Relaxed structures from a DFT study of an ordered alloy with C on 1 of 8 In sites in InP (F-43m); neutral In7CP8 cell of symmetry R3m, in tension along [111]

They can include metastable forms, forms that only their symmetry keeps from distorting, and reference structures, such as a clean host or a free molecule. Many lattices were held, and may come from another functional.

The crystal with its guest (In7CP8), relaxed in r2SCAN with the lattice free:
{"group": "F-43m", "cell": {"a": 11.475}, "sites": [["C", "4a", 0, 0, 0], ["In", "4b", 0, 0, 0.5], ["In", "24g", 0.002, 0.25, 0.25], ["P", "16e", 0.1035, 0.1035, 0.1035], ["P", "16e", 0.1249, 0.1249, 0.6249]]}

The crystal with its guest (In7CP8, net moment 0.6 μB), relaxed in r2SCAN with the lattice free:
{"group": "R3m", "cell": {"a": 8.087, "c": 20.743}, "sites": [["C", "3a", 0, 0, 0.0282], ["In", "3a", 0, 0, 0.5046], ["In", "9b", 0.0052, 0.5026, 0.0003], ["In", "9b", 0.1697, 0.3395, 0.8274], ["P", "3a", 0, 0, 0.3821], ["P", "3a", 0, 0, 0.8575], ["P", "9b", 0.0044, 0.5022, 0.8774], ["P", "9b", 0.2022, 0.4044, 0.7041]]}

The crystal with its guest (In7CP8, net moment 0.7 μB), relaxed in r2SCAN with its tensile strain held at 1% and its other strains free:
{"group": "R3m", "cell": {"a": 8.067, "c": 20.951}, "sites": [["C", "3a", 0, 0, 0.0284], ["In", "3a", 0, 0, 0.5045], ["In", "9b", 0.0064, 0.5032, 0.9995], ["In", "9b", 0.1693, 0.3386, 0.827], ["P", "3a", 0, 0, 0.3825], ["P", "3a", 0, 0, 0.859], ["P", "9b", 0.005, 0.5025, 0.8775], ["P", "9b", 0.2016, 0.4033, 0.7045]]}

The crystal with its guest (In7CP8, net moment 0.7 μB), relaxed in r2SCAN with its tensile strain held at 2.5% and its other strains free:
{"group": "R3m", "cell": {"a": 8.042, "c": 21.262}, "sites": [["C", "3a", 0, 0, 0.9711], ["In", "3a", 0, 0, 0.4957], ["In", "9b", 0.005, 0.5025, 0.5067], ["In", "9b", 0.1704, 0.3409, 0.3346], ["P", "3a", 0, 0, 0.1404], ["P", "3a", 0, 0, 0.617], ["P", "9b", 0.0691, 0.5346, 0.6282], ["P", "9b", 0.1694, 0.3389, 0.4557]]}

The crystal with its guest (In7CP8, net moment 0.8 μB), relaxed in r2SCAN with its tensile strain held at 5% and its other strains free:
{"group": "R3m", "cell": {"a": 8.007, "c": 21.781}, "sites": [["C", "3a", 0, 0, 0.9703], ["In", "3a", 0, 0, 0.4961], ["In", "9b", 0.0054, 0.5027, 0.5073], ["In", "9b", 0.1711, 0.3423, 0.3356], ["P", "3a", 0, 0, 0.1406], ["P", "3a", 0, 0, 0.6165], ["P", "9b", 0.068, 0.534, 0.6273], ["P", "9b", 0.1697, 0.3393, 0.4553]]}

The crystal with its guest (In7CP8, net moment 0.8 μB), relaxed in r2SCAN with its tensile strain held at 7.5% and its other strains free:
{"group": "R3m", "cell": {"a": 7.978, "c": 22.299}, "sites": [["C", "3a", 0, 0, 0.0303], ["In", "3a", 0, 0, 0.5036], ["In", "9b", 0.0099, 0.5049, 0.9971], ["In", "9b", 0.1699, 0.3397, 0.8257], ["P", "3a", 0, 0, 0.3837], ["P", "3a", 0, 0, 0.8583], ["P", "9b", 0.0064, 0.5032, 0.8784], ["P", "9b", 0.2003, 0.4006, 0.7068]]}

The crystal with its guest (In7CP8, net moment 0.8 μB), relaxed in r2SCAN with its tensile strain held at 10% and its other strains free:
{"group": "R3m", "cell": {"a": 7.954, "c": 22.818}, "sites": [["C", "3a", 0, 0, 0.9693], ["In", "3a", 0, 0, 0.4963], ["In", "9b", 0.0077, 0.5038, 0.508], ["In", "9b", 0.172, 0.344, 0.3365], ["P", "3a", 0, 0, 0.1432], ["P", "3a", 0, 0, 0.6162], ["P", "9b", 0.0667, 0.5334, 0.6259], ["P", "9b", 0.17, 0.3401, 0.4547]]}

The crystal with its guest (In7CP8, net moment 0.8 μB), relaxed in r2SCAN with its tensile strain held at 12.5% and its other strains free:
{"group": "R3m", "cell": {"a": 7.936, "c": 23.336}, "sites": [["C", "3a", 0, 0, 0.0311], ["In", "3a", 0, 0, 0.5041], ["In", "9b", 0.0111, 0.5055, 0.9969], ["In", "9b", 0.1713, 0.3426, 0.8251], ["P", "3a", 0, 0, 0.3837], ["P", "3a", 0, 0, 0.8549], ["P", "9b", 0.0072, 0.5036, 0.8788], ["P", "9b", 0.1999, 0.3998, 0.7079]]}

The crystal with its guest (In7CP8, net moment 0.8 μB), relaxed in r2SCAN with its tensile strain held at 15% and its other strains free:
{"group": "R3m", "cell": {"a": 7.924, "c": 23.855}, "sites": [["C", "3a", 0, 0, 0.9685], ["In", "3a", 0, 0, 0.4948], ["In", "9b", 0.0112, 0.5056, 0.5084], ["In", "9b", 0.1723, 0.3446, 0.3361], ["P", "3a", 0, 0, 0.1478], ["P", "3a", 0, 0, 0.6164], ["P", "9b", 0.0668, 0.5334, 0.6251], ["P", "9b", 0.1706, 0.3413, 0.4546]]}

The crystal with its guest (In7CP8, net moment 0.6 μB), relaxed in r2SCAN with its tensile strain held at 18.12% and its other strains free:
{"group": "R3m", "cell": {"a": 7.939, "c": 24.502}, "sites": [["C", "3a", 0, 0, 0.0323], ["In", "3a", 0, 0, 0.5077], ["In", "9b", 0.0109, 0.5055, 0.9989], ["In", "9b", 0.1739, 0.3479, 0.8253], ["P", "3a", 0, 0, 0.3826], ["P", "3a", 0, 0, 0.846], ["P", "9b", 0.0089, 0.5044, 0.8779], ["P", "9b", 0.2007, 0.4014, 0.7084]]}

The crystal with its guest (In7CP8, net moment 0.7 μB), relaxed in r2SCAN with its tensile strain held at 17.5% and its other strains free:
{"group": "R3m", "cell": {"a": 7.939, "c": 24.373}, "sites": [["C", "3a", 0, 0, 0.0321], ["In", "3a", 0, 0, 0.5067], ["In", "9b", 0.0108, 0.5054, 0.9987], ["In", "9b", 0.1739, 0.3479, 0.8255], ["P", "3a", 0, 0, 0.3827], ["P", "3a", 0, 0, 0.8463], ["P", "9b", 0.0081, 0.5041, 0.8782], ["P", "9b", 0.2007, 0.4013, 0.7084]]}

The crystal with its guest (In7CP8, net moment 0.8 μB), relaxed in r2SCAN with its tensile strain held at 16.65% and its other strains free:
{"group": "R3m", "cell": {"a": 7.931, "c": 24.197}, "sites": [["C", "3a", 0, 0, 0.9679], ["In", "3a", 0, 0, 0.4941], ["In", "9b", 0.0131, 0.5066, 0.5082], ["In", "9b", 0.1722, 0.3444, 0.3352], ["P", "3a", 0, 0, 0.1511], ["P", "3a", 0, 0, 0.6169], ["P", "9b", 0.0674, 0.5337, 0.6249], ["P", "9b", 0.1707, 0.3415, 0.4551]]}

The crystal with its guest (In7CP8), relaxed in PBEsol with the lattice free:
{"group": "R3m", "cell": {"a": 8.036, "c": 20.43}, "sites": [["C", "3a", 0, 0, 0.9763], ["In", "3a", 0, 0, 0.493], ["In", "9b", 0.006, 0.503, 0.9901], ["In", "9b", 0.0112, 0.5056, 0.5021], ["P", "3a", 0, 0, 0.2077], ["P", "3a", 0, 0, 0.6153], ["P", "9b", 0.0777, 0.5388, 0.6278], ["P", "9b", 0.1674, 0.3348, 0.4492]]}

The crystal with its guest (In7CP8), relaxed in PBEsol with its tensile strain held at 1% and its other strains free:
{"group": "R3m", "cell": {"a": 8.018, "c": 20.634}, "sites": [["C", "3a", 0, 0, 0.0242], ["In", "3a", 0, 0, 0.5068], ["In", "9b", 0.1694, 0.3387, 0.3427], ["In", "9b", 0.1723, 0.3446, 0.831], ["P", "3a", 0, 0, 0.3853], ["P", "3a", 0, 0, 0.7922], ["P", "9b", 0.0017, 0.5009, 0.8842], ["P", "9b", 0.2052, 0.4104, 0.7059]]}

The crystal with its guest (In7CP8), relaxed in PBEsol with its tensile strain held at 2.5% and its other strains free:
{"group": "R3m", "cell": {"a": 7.995, "c": 20.94}, "sites": [["C", "3a", 0, 0, 0.0249], ["In", "3a", 0, 0, 0.5066], ["In", "9b", 0.1687, 0.3374, 0.3419], ["In", "9b", 0.1723, 0.3446, 0.8306], ["P", "3a", 0, 0, 0.3862], ["P", "3a", 0, 0, 0.7922], ["P", "9b", 0.0022, 0.5011, 0.8843], ["P", "9b", 0.2048, 0.4096, 0.7065]]}

The crystal with its guest (In7CP8), relaxed in PBEsol with its tensile strain held at 5% and its other strains free:
{"group": "R3m", "cell": {"a": 7.96, "c": 21.451}, "sites": [["C", "3a", 0, 0, 0.974], ["In", "3a", 0, 0, 0.4937], ["In", "9b", 0.0022, 0.5011, 0.9927], ["In", "9b", 0.0113, 0.5056, 0.5032], ["P", "3a", 0, 0, 0.2078], ["P", "3a", 0, 0, 0.6127], ["P", "9b", 0.0751, 0.5375, 0.6259], ["P", "9b", 0.1681, 0.3362, 0.4489]]}

The crystal with its guest (In7CP8), relaxed in PBEsol with its tensile strain held at 7.5% and its other strains free:
{"group": "R3m", "cell": {"a": 7.927, "c": 21.962}, "sites": [["C", "3a", 0, 0, 0.9729], ["In", "3a", 0, 0, 0.4942], ["In", "9b", 0.0009, 0.5004, 0.9935], ["In", "9b", 0.0112, 0.5056, 0.5035], ["P", "3a", 0, 0, 0.208], ["P", "3a", 0, 0, 0.612], ["P", "9b", 0.0739, 0.5369, 0.6252], ["P", "9b", 0.1683, 0.3365, 0.4488]]}

The crystal with its guest (In7CP8), relaxed in PBEsol with its tensile strain held at 10% and its other strains free:
{"group": "R3m", "cell": {"a": 7.897, "c": 22.472}, "sites": [["C", "3a", 0, 0, 0.9719], ["In", "3a", 0, 0, 0.4948], ["In", "9b", 0.0111, 0.5056, 0.5036], ["In", "9b", 0.1667, 0.3335, 0.3274], ["P", "3a", 0, 0, 0.2083], ["P", "3a", 0, 0, 0.6116], ["P", "9b", 0.0728, 0.5364, 0.6245], ["P", "9b", 0.1683, 0.3366, 0.4489]]}

The crystal with its guest (In7CP8), relaxed in PBEsol with its tensile strain held at 12.5% and its other strains free:
{"group": "R3m", "cell": {"a": 7.871, "c": 22.983}, "sites": [["C", "3a", 0, 0, 0.0286], ["In", "3a", 0, 0, 0.5051], ["In", "9b", 0.0014, 0.5007, 0.0056], ["In", "9b", 0.1721, 0.3443, 0.8297], ["P", "3a", 0, 0, 0.3892], ["P", "3a", 0, 0, 0.7915], ["P", "9b", 0.0035, 0.5017, 0.8841], ["P", "9b", 0.2026, 0.4053, 0.7091]]}

The crystal with its guest (In7CP8), relaxed in PBEsol with its tensile strain held at 15% and its other strains free:
{"group": "R3m", "cell": {"a": 7.849, "c": 23.494}, "sites": [["C", "3a", 0, 0, 0.0288], ["In", "3a", 0, 0, 0.505], ["In", "9b", 0.0029, 0.5015, 0.0058], ["In", "9b", 0.172, 0.3439, 0.8298], ["P", "3a", 0, 0, 0.3898], ["P", "3a", 0, 0, 0.7913], ["P", "9b", 0.0038, 0.5019, 0.8836], ["P", "9b", 0.2023, 0.4046, 0.7091]]}

The crystal with its guest (In7CP8), relaxed in PBEsol with its tensile strain held at 20% and its other strains free:
{"group": "R3m", "cell": {"a": 7.822, "c": 24.515}, "sites": [["C", "3a", 0, 0, 0.0285], ["In", "3a", 0, 0, 0.504], ["In", "9b", 0.0046, 0.5023, 0.0081], ["In", "9b", 0.1712, 0.3424, 0.8305], ["P", "3a", 0, 0, 0.3914], ["P", "3a", 0, 0, 0.791], ["P", "9b", 0.0031, 0.5015, 0.8813], ["P", "9b", 0.2021, 0.4041, 0.7084]]}

The crystal with its guest (In7CP8), relaxed in PBEsol with its tensile strain held at 17.5% and its other strains free:
{"group": "R3m", "cell": {"a": 7.831, "c": 24.005}, "sites": [["C", "3a", 0, 0, 0.9711], ["In", "3a", 0, 0, 0.4955], ["In", "9b", 0.0099, 0.5049, 0.5031], ["In", "9b", 0.1686, 0.3372, 0.3269], ["P", "3a", 0, 0, 0.2089], ["P", "3a", 0, 0, 0.6095], ["P", "9b", 0.0708, 0.5354, 0.6244], ["P", "9b", 0.1684, 0.3368, 0.4506]]}

The crystal with its guest (In7CP8), relaxed in RPBE with the lattice free:
{"group": "R3m", "cell": {"a": 8.233, "c": 21.068}, "sites": [["C", "3a", 0, 0, 0.9722], ["In", "3a", 0, 0, 0.4933], ["In", "9b", 0.0026, 0.5013, 0.9918], ["In", "9b", 0.0111, 0.5055, 0.5025], ["P", "3a", 0, 0, 0.2041], ["P", "3a", 0, 0, 0.615], ["P", "9b", 0.0794, 0.5397, 0.6272], ["P", "9b", 0.1675, 0.335, 0.4504]]}

The crystal with its guest (In7CP8), relaxed in RPBE with its tensile strain held at 1% and its other strains free:
{"group": "R3m", "cell": {"a": 8.216, "c": 21.279}, "sites": [["C", "3a", 0, 0, 0.9719], ["In", "3a", 0, 0, 0.4936], ["In", "9b", 0.0021, 0.5011, 0.9922], ["In", "9b", 0.0111, 0.5055, 0.5026], ["P", "3a", 0, 0, 0.2041], ["P", "3a", 0, 0, 0.6147], ["P", "9b", 0.079, 0.5395, 0.6267], ["P", "9b", 0.1676, 0.3352, 0.4503]]}

The crystal with its guest (In7CP8), relaxed in RPBE with its tensile strain held at 2.5% and its other strains free:
{"group": "R3m", "cell": {"a": 8.196, "c": 21.595}, "sites": [["C", "3a", 0, 0, 0.0288], ["In", "3a", 0, 0, 0.5061], ["In", "9b", 0.1673, 0.3346, 0.3404], ["In", "9b", 0.1722, 0.3444, 0.8305], ["P", "3a", 0, 0, 0.3858], ["P", "3a", 0, 0, 0.7959], ["P", "9b", 0.002, 0.501, 0.883], ["P", "9b", 0.2058, 0.4116, 0.7072]]}

The crystal with its guest (In7CP8), relaxed in RPBE with its tensile strain held at 5% and its other strains free:
{"group": "R3m", "cell": {"a": 8.167, "c": 22.121}, "sites": [["C", "3a", 0, 0, 0.0298], ["In", "3a", 0, 0, 0.5055], ["In", "9b", 0.1667, 0.3334, 0.3395], ["In", "9b", 0.1721, 0.3443, 0.8303], ["P", "3a", 0, 0, 0.3863], ["P", "3a", 0, 0, 0.7961], ["P", "9b", 0.0023, 0.5012, 0.8829], ["P", "9b", 0.2053, 0.4106, 0.7081]]}

The crystal with its guest (In7CP8), relaxed in RPBE with its tensile strain held at 7.5% and its other strains free:
{"group": "R3m", "cell": {"a": 8.14, "c": 22.648}, "sites": [["C", "3a", 0, 0, 0.9694], ["In", "3a", 0, 0, 0.4949], ["In", "9b", 0.0107, 0.5054, 0.5032], ["In", "9b", 0.1672, 0.3344, 0.3277], ["P", "3a", 0, 0, 0.2042], ["P", "3a", 0, 0, 0.6132], ["P", "9b", 0.0764, 0.5382, 0.6246], ["P", "9b", 0.1679, 0.3359, 0.4506]]}

The crystal with its guest (In7CP8), relaxed in RPBE with its tensile strain held at 10% and its other strains free:
{"group": "R3m", "cell": {"a": 8.116, "c": 23.175}, "sites": [["C", "3a", 0, 0, 0.0312], ["In", "3a", 0, 0, 0.5047], ["In", "9b", 0.0019, 0.5009, 0.0055], ["In", "9b", 0.1719, 0.3437, 0.8302], ["P", "3a", 0, 0, 0.3871], ["P", "3a", 0, 0, 0.7955], ["P", "9b", 0.0027, 0.5013, 0.8823], ["P", "9b", 0.2045, 0.409, 0.7092]]}

The crystal with its guest (In7CP8), relaxed in RPBE with its tensile strain held at 12.5% and its other strains free:
{"group": "R3m", "cell": {"a": 8.098, "c": 23.702}, "sites": [["C", "3a", 0, 0, 0.0316], ["In", "3a", 0, 0, 0.5042], ["In", "9b", 0.0026, 0.5013, 0.0056], ["In", "9b", 0.1717, 0.3434, 0.8304], ["P", "3a", 0, 0, 0.3873], ["P", "3a", 0, 0, 0.7954], ["P", "9b", 0.0026, 0.5013, 0.8817], ["P", "9b", 0.2042, 0.4085, 0.7094]]}

The crystal with its guest (In7CP8), relaxed in RPBE with its tensile strain held at 17.5% and its other strains free:
{"group": "R3m", "cell": {"a": 8.08, "c": 24.755}, "sites": [["C", "3a", 0, 0, 0.0311], ["In", "3a", 0, 0, 0.5027], ["In", "9b", 0.0024, 0.5012, 0.0089], ["In", "9b", 0.1711, 0.3423, 0.8311], ["P", "3a", 0, 0, 0.3884], ["P", "3a", 0, 0, 0.7952], ["P", "9b", 0.0014, 0.5007, 0.8786], ["P", "9b", 0.2043, 0.4085, 0.7089]]}

The crystal with its guest (In7CP8), relaxed in RPBE with its tensile strain held at 16.25% and its other strains free:
{"group": "R3m", "cell": {"a": 8.081, "c": 24.492}, "sites": [["C", "3a", 0, 0, 0.9687], ["In", "3a", 0, 0, 0.4964], ["In", "9b", 0.009, 0.5045, 0.5023], ["In", "9b", 0.1682, 0.3363, 0.3259], ["P", "3a", 0, 0, 0.2048], ["P", "3a", 0, 0, 0.6121], ["P", "9b", 0.0749, 0.5375, 0.6243], ["P", "9b", 0.1677, 0.3354, 0.4535]]}

The crystal with its guest (In7CP8), relaxed in RPBE with its tensile strain held at 15% and its other strains free:
{"group": "R3m", "cell": {"a": 8.085, "c": 24.228}, "sites": [["C", "3a", 0, 0, 0.0314], ["In", "3a", 0, 0, 0.5039], ["In", "9b", 0.0029, 0.5014, 0.0066], ["In", "9b", 0.1713, 0.3427, 0.8309], ["P", "3a", 0, 0, 0.3878], ["P", "3a", 0, 0, 0.7951], ["P", "9b", 0.0023, 0.5011, 0.8806], ["P", "9b", 0.2041, 0.4082, 0.7092]]}
